Simulation summary

Crystal & Space group & Method & Excess of the least direct gap over the band gap by DD-r2SCANH [eV] \\
\hline
Au3 Rb1 Se2 & P-3m1 & DD-r2SCANH with spin-orbit coupling & 0.52 \\
sodium iodide & Fm-3m & DD-r2SCANH with spin-orbit coupling & 0.00 \\
Cs2Nb3TcO12 & R3m & DD-r2SCANH with spin-orbit coupling & 0.00 \\
Cs2 Nb3 O12 Re1 & R3 & DD-r2SCANH with spin-orbit coupling & 0.02 \\
CsLaS2 & R-3m & DD-r2SCANH with spin-orbit coupling & 0.19 \\
Ag1 In1 Pb2 S4 & C2/m & DD-r2SCANH with spin-orbit coupling & 0.42 \\
lithium metatitanate & Imm2 & DD-r2SCANH & 0.15 \\
H3 Li1 N4 W2 & R3m & DD-r2SCANH with spin-orbit coupling & 0.23 \\
Al1 Ga1 O3 & R-3 & DD-r2SCANH with spin-orbit coupling & 0.12 \\
As1 K1 O4 Zn1 & Cc & DD-r2SCANH with spin-orbit coupling & 0.07 \\
Ta2O5 & I41/amd & DD-r2SCANH with spin-orbit coupling & 0.46 \\
H1 S1 Tl1 & P2$_{1}$/m & DD-r2SCANH with spin-orbit coupling & 0.54 \\
Ge1 Hf3 O8 & I-42m & DD-r2SCANH with spin-orbit coupling & 0.14 \\
Sn5SiO4(PO4)2 & Iba2 & DD-r2SCANH with spin-orbit coupling & 0.03 \\
Ga2 Pb1 S4 & I4 & DD-r2SCANH with spin-orbit coupling & 0.16 \\
Al2 Pb1 S4 & I422 & DD-r2SCANH with spin-orbit coupling & 0.18 \\